Calculations on Li2HfWO6 (R3) (-4.5% uniaxial strain along [0001], other dimensions held) with PW91 (remark: doubtful) yield an electron effective mass of 1.30 m_e.
Calculations on Ba<sub>2</sub>O<sub>6</sub>ScTa (Pmmm) (on the lattice of ScPb2TaO6) with DFT-LDA (remark: doubtful) yield a hole mass (harmonic mean over directions) of 0.710 m_e.